{"formula": "trigonal AlSiCN", "sg": "P3m1", "case": "(10-10) face", "xc": "r²SCAN", "remark": "may be polar", "surface energy per unit area [J/m2]": 2.79}
{"formula": "cubic Ag3NbTe4", "sg": "P-43m", "xc": "r2SCAN+rVV10", "remark": "the crystal is unstable", "exothermicity of the O2 uptake reaction [eV per molecule]": 7.36}
{"formula": "Sc2Zr", "sg": "C2/m", "case": "(20-1) surface", "xc": "r²SCAN", "surface energy per unit area [J/m2]": 1.46}
{"formula": "triclinic CaAgF5", "sg": "P-1", "xc": "HSE", "remark": "the magnetic order is undecided", "maximum magnetic moment on an individual atom [μB]": 1.05, "spontaneous magnetization [T]": 0.00}